Calculated properties

amorphous In-Ga-Zn oxide (In:Ga:Zn = 4:2:3), Zn atom (bonded to 4 O at 1.98 to 2.02 Å), defect-free, quenched sample 4 by HSE06 on r²SCAN geometries (remark: such values missed their lab check; a learned potential made the glass) => ⁶⁷Zn NMR quadrupolar coupling parameter C_Q 15.8 MHz
amorphous ternary oxide containing indium and zinc in a mole ratio of 1 to 3, Zn atom (bonded to 4 O; 3.32 Å from the defect) at interstitial H (charge -1; as a hydroxyl; nearest metals Zn at 2.2 Å, In at 2.4 Å, Zn at 2.5 Å, In at 2.6 Å and Zn at 2.6 Å) by LAK on r²SCAN geometries (remark: such values missed their lab check; a learned potential made the glass; it may ionize in a larger cell; metals trap two of the electrons, and in HSE06 such forms are almost never as stable as charge +1; includes a lasting rearrangement of the glass) => ⁶⁷Zn NMR quadrupolar coupling parameter C_Q -8.0 MHz